Calculated properties

Formula & Case & Theory & Remark & Result \\
\hline
alpha-alumina & Mg_Al-H_i, total spin moment of 2 μB in the +2 charge state and 1 μB in the +1 charge state & DD-r2SCAN & it has rearranged away from the named sites; one charge is never the lowest (negative U) & mass-weighted lattice relaxation ΔQ between the +2 and +1 charge states 1.69 amu^½ Å; max. atomic displacement, +2/+1 0.19 angstrom \\
2H-aluminum nitride & Ca_Al-v_Al, total spin moment of 1 μB in the -1 charge state and 2 μB in the -2 charge state, with a metastable structure in the -2 charge state & HISS & the pair isn't bound at some charges & mass-weighted lattice relaxation ΔQ between the -1 and -2 charge states 2.13 amu^½ Å; max. atomic displacement, -1/-2 0.23 angstrom \\
diamond cubic silicon & S_Si-Sb_Si, total spin moment of 0 μB in the +1 charge state and 1 μB in the 0 charge state & HSE06 & it has rearranged away from the named sites; depends on the cell's size & mass-weighted lattice relaxation ΔQ between the +1 and 0 charge states 0.54 amu^½ Å; max. atomic displacement, +1/0 0.06 angstrom \\
α-gallium nitride & Cd_Ga-Zn_Ga, total spin moment of 1 μB in the -1 charge state and 0 μB in the -2 charge state, with a metastable structure in the -2 charge state & DD-r2SCAN & the pair isn't bound at some charges & mass-weighted lattice relaxation ΔQ between the -1 and -2 charge states 1.39 amu^½ Å; max. atomic displacement, -1/-2 0.07 angstrom \\